* Ba2YAg5S6 (space group C2/m), neutral vacant Y site, Y-rich conditions: r²SCAN formation energy 8.08 eV
* pyrite-type MnSe2: r²SCAN energy above hull 47 meV/atom, cohesive energy 3.39 eV/atom, density 5.38 g/cm³